Computed values

r2SCAN on r2SCAN+rVV10 geometries gives a C atom (in CHCl3MoO2; bonded to H and 2 O) of the adsorbed product of the step O-MoCl4* + HCOOH → O-MoCl3(O2CH)* + HCl (earlier: MoCl5 binds at O-H and loses Cl as HCl) on α-cristobalite SiO2(101) with 4.9 single silanols per nm² (coverage 0.61 per nm²) (remark: the product may have lower forms; less sure, as electrons probably drifted into a level that the hole pulls down) a Bader charge of C (with the core hole, counting its charge) of 0.45 e, a local spin moment of C (with the core hole) of 0.14 μB and an adsorbate's gain of Bader electrons with the core hole (which overstates the charge transfer) of 0.19.